| compound | system | functional | remark | result |
|---|---|---|---|---|
| unfunctionalized RuAl(110) | ordered monolayer of the phosphonic acid C12H24F3O3P (R-PO(OH)2 → RPO3H* + ½ H2, R = 12,12,12-trifluorododecyl) | rev-vdW-DF2 | this kind of calculation missed its lab check; r2SCAN+rVV10's magnetism here may be an artefact | packing density with the lowest energy per molecule (out of 3.19 and 3.99) 3.19 molecules/nm² |
| adsorbate-free Al(111) surface | ordered monolayer of the thiol C18H38S (R-SH → RS* + ½ H2, R = octadecyl) | rev-vdW-DF2 | this kind of calculation missed its lab check | packing density with the lowest energy per molecule (out of 3.63, 4.15 and 4.84) 3.63 molecules/nm² |
| bare Rh(111) | ordered monolayer of the phosphonic acid C12H27O3P (R-PO(OH)2 → RPO3* + H2, R = dodecyl) | r2SCAN+rVV10 on rev-vdW-DF2 geometries | this kind of calculation missed its lab check | packing density with the lowest energy per molecule (out of 3.22, 4.02 and 4.6) 4.02 molecules/nm² |
| adsorbate-free Au(111) surface | ordered monolayer of the phosphonic acid C11H25O3P (R-PO(OH)2 → RPO3H* + ½ H2, R = undecyl) | BEEF-vdW on rev-vdW-DF2 geometries | this kind of calculation missed its lab check; without the herringbone reconstruction | packing density with the lowest energy per molecule (out of 3.43, 3.92 and 4.58) 3.43 molecules/nm² |